monoclinic As2Se3, interstitial chromium; r2SCAN+rVV10 (remark: a lower state may be missing); unpaired electron count at charge +3 3; unpaired electron count at charge +2 4; unpaired electron count at charge -1 3; unpaired electron count at charge -2 4; unpaired electron count at charge -3 3; m_loc(Cr), q = +3, PAW-sphere projection 2.91 Bohr magnetons
C-type Dy2O3, interstitial chromium; r2SCAN (remark: a lower state may be missing; 4f moments left out); unpaired electron count at charge +5 1; unpaired electron count at charge +4 2; unpaired electron count at charge +3 3; unpaired electron count at charge +2 4; unpaired electron count at charge +1 1; m_loc(Cr), q = +5, PAW-sphere projection 0.93 Bohr magnetons
gallium aluminum antimonide (GaAlSb2) in P-4m2, interstitial chromium, chemically ordered alloy; r2SCAN+rVV10 (remark: a lower state may be missing); unpaired electron count at charge +1 5; m_loc(Cr), q = +1, PAW-sphere projection 3.70 Bohr magnetons
lead zirconium titanium oxide (Pb2ZrTiO6) in R3m, gold substitutional on titanium; r2SCAN (remark: the spin is unsure); unpaired electron count at charge +1 0.0; unpaired electron count at charge 0 1; unpaired electron count at charge -1 0.0; unpaired electron count at charge -3 0.0; m_loc(Au), q = 0, PAW-sphere projection 0.40 Bohr magnetons
Al7BN8 in Cm, interstitial silicon, chemically ordered alloy; r2SCAN (remark: the spin is unsure; a lower state may be missing); unpaired electron count at charge +2 0.0; unpaired electron count at charge +1 1; unpaired electron count at charge -1 1; unpaired electron count at charge -2 0.0; m_loc(Si), q = +1, PAW-sphere projection -0.01 Bohr magnetons; m_loc(Si), q = -1, PAW-sphere projection -0.01 Bohr magnetons
Y3Al5O12 garnet, lead substitutional on yttrium; r2SCAN; unpaired electron count at charge +1 0.0; unpaired electron count at charge 0 1; unpaired electron count at charge -1 0.0
Si2CN4 in Aea2, chromium substitutional on silicon; r2SCAN; unpaired electron count at charge +2 0.0; unpaired electron count at charge +1 1; unpaired electron count at charge 0 2; unpaired electron count at charge -1 3; unpaired electron count at charge -2 4; m_loc(Cr), q = +1, PAW-sphere projection 1.06 Bohr magnetons
quartz-type GeO2, vanadium substitutional on germanium; r2SCAN; unpaired electron count at charge +1 0.0; unpaired electron count at charge 0 1; unpaired electron count at charge -1 2; m_loc(V), q = 0, PAW-sphere projection 0.93 Bohr magnetons; m_loc(V), q = -1, PAW-sphere projection 1.77 Bohr magnetons
monoclinic Ga2O3, interstitial carbon; r2SCAN (remark: the spin is unsure; a lower state may be missing); unpaired electron count at charge +4 0.0; unpaired electron count at charge +2 0.0; unpaired electron count at charge 0 0.0; unpaired electron count at charge -1 1; unpaired electron count at charge -2 0.0; m_loc(C), q = -1, PAW-sphere projection 0.24 Bohr magnetons
2H-MoTe2 in P6_3/mmc, iodine substitutional on tellurium; r2SCAN+rVV10; unpaired electron count at charge +1 0.0; unpaired electron count at charge 0 1; m_loc(I), q = 0, PAW-sphere projection 0.01 Bohr magnetons
indium aluminum phosphide (InAl3P4) in P-43m, hafnium substitutional on aluminum, chemically ordered alloy; r2SCAN; unpaired electron count at charge +1 0.0; unpaired electron count at charge 0 1
MgZnSe2 in P-4m2, Ag on Mg's site, an ordered alloy; r2SCAN+rVV10; unpaired electron count at charge 0 1; unpaired electron count at charge -1 0.0
magnesium zinc selenide (MgZn3Se4) in P-43m, tungsten substitutional on zinc, chemically ordered alloy; r2SCAN (remark: the spin is unsure); unpaired electron count at charge +2 2; unpaired electron count at charge -1 5
magnesium zinc selenide (MgZn7Se8) in F-43m, tin substitutional on magnesium, chemically ordered alloy; r2SCAN; unpaired electron count at charge +2 0.0; unpaired electron count at charge +1 1; unpaired electron count at charge 0 0.0; m_loc(Sn), q = +1, PAW-sphere projection 0.18 Bohr magnetons
MgZnO2 in Pmc21, K on Mg's site, an ordered alloy; r2SCAN; unpaired electron count at charge 0 1; unpaired electron count at charge -1 0.0
ferroelectric LiTaO3 in R3c, interstitial gold; r2SCAN (remark: the spin is unsure; a lower state may be missing; the guest may have taken a host atom's site); unpaired electron count at charge +5 0.0; unpaired electron count at charge +4 1; unpaired electron count at charge +2 1; unpaired electron count at charge +1 0.0; m_loc(Au), q = +4, PAW-sphere projection 0.37 Bohr magnetons; m_loc(Au), q = +2, PAW-sphere projection 0.49 Bohr magnetons
HfSiO4 in I41/amd, vanadium (V, which isn't a vacancy) on Hf's site; r2SCAN; unpaired electron count at charge +1 0.0; unpaired electron count at charge 0 1; unpaired electron count at charge -1 2; unpaired electron count at charge -2 3; m_loc(V), q = 0, PAW-sphere projection 1.05 Bohr magnetons; m_loc(V), q = -1, PAW-sphere projection 1.87 Bohr magnetons
rutile TiO2 in P4_2/mnm, iron substitutional on titanium; r2SCAN; unpaired electron count at charge +3 3; unpaired electron count at charge +1 3; unpaired electron count at charge 0 4; unpaired electron count at charge -1 5; unpaired electron count at charge -2 4; m_loc(Fe), q = +3, PAW-sphere projection 2.44 Bohr magnetons
MgAl2O4 spinel, selenium substitutional on oxygen; r2SCAN (remark: the spin is unsure); unpaired electron count at charge +4 0.0; unpaired electron count at charge +1 1; unpaired electron count at charge 0 0.0; m_loc(Se), q = +1, PAW-sphere projection 0.43 Bohr magnetons
gallium aluminum arsenide (Ga7AlAs8) in F-43m, interstitial iron, chemically ordered alloy; r2SCAN (remark: a lower state may be missing); unpaired electron count at charge +2 4; unpaired electron count at charge +1 3; unpaired electron count at charge 0 2; m_loc(Fe), q = +2, PAW-sphere projection 3.10 Bohr magnetons; m_loc(Fe), q = +1, PAW-sphere projection 2.77 Bohr magnetons; m_loc(Fe), q = 0, PAW-sphere projection 2.22 Bohr magnetons
zinc-blende BN, lead substitutional on boron; r2SCAN; unpaired electron count at charge +1 0.0; unpaired electron count at charge 0 1
tetragonal PbTiO3 in P4mm, rhodium substitutional on titanium; r2SCAN (remark: a lower state may be missing; the spin is unsure); unpaired electron count at charge -2 1; unpaired electron count at charge -3 0.0; m_loc(Rh), q = -2, PAW-sphere projection 0.81 Bohr magnetons
Al2SbAs in P-4m2, cadmium substitutional on aluminum, chemically ordered alloy; r2SCAN+rVV10; unpaired electron count at charge 0 1; unpaired electron count at charge -1 0.0
ferroelectric orthorhombic ZrO2, interstitial cobalt; r2SCAN (remark: a lower state may be missing); unpaired electron count at charge -3 0.0
zircon (ZrSiO4), interstitial tungsten; r2SCAN (remark: the spin is unsure; a lower state may be missing); unpaired electron count at charge +4 0.0
cristobalite-like GeSe2 in I-42d, strontium substitutional on germanium; r2SCAN+rVV10; unpaired electron count at charge +2 0.0; unpaired electron count at charge +1 1; unpaired electron count at charge 0 0.0; unpaired electron count at charge -2 0.0; m_loc(Sr), q = +1, PAW-sphere projection 0.01 Bohr magnetons
gallium aluminum phosphide (GaAl3P4) in P-43m, iron substitutional on gallium, chemically ordered alloy; r2SCAN; unpaired electron count at charge 0 5; unpaired electron count at charge -1 4; m_loc(Fe), q = 0, PAW-sphere projection 3.61 Bohr magnetons; m_loc(Fe), q = -1, PAW-sphere projection 3.25 Bohr magnetons
yttrium aluminum nitride (YAl3N4) in Cm, potassium substitutional on aluminum, alloy with ordered site occupancy, 2a crystallographic site with 4 adjacent nitrogen atoms, 1.95 Å away on average; r2SCAN; unpaired electron count at charge +4 0.0; unpaired electron count at charge +3 1; unpaired electron count at charge +2 0.0; unpaired electron count at charge -1 1; unpaired electron count at charge -2 0.0
stibnite Sb2S3 in Pnma, nitrogen substitutional on sulfur, Wyckoff position 4c, coordinated by 3 Sb at an average distance of 2.75 Å; r2SCAN+rVV10 (remark: a lower state may be missing); unpaired electron count at charge +5 0.0; unpaired electron count at charge -1 0.0
Zn4SeS3 in P-43m, arsenic substitutional on sulfur, chemically ordered alloy; r2SCAN (remark: the spin is unsure); unpaired electron count at charge +1 2; unpaired electron count at charge 0 1; unpaired electron count at charge -1 0.0; m_loc(As), q = +1, PAW-sphere projection 0.53 Bohr magnetons
rhombohedral YOF in R-3m, Ca on Y's site; r2SCAN; unpaired electron count at charge +2 1; unpaired electron count at charge 0 1; unpaired electron count at charge -1 0.0; m_loc(Ca), q = +2, PAW-sphere projection 0.00 Bohr magnetons
t-HfO2, iridium substitutional on hafnium; r2SCAN (remark: the spin is unsure); unpaired electron count at charge +7 2; unpaired electron count at charge +6 3; unpaired electron count at charge +5 0.0; unpaired electron count at charge +2 3; unpaired electron count at charge +1 2; unpaired electron count at charge 0 1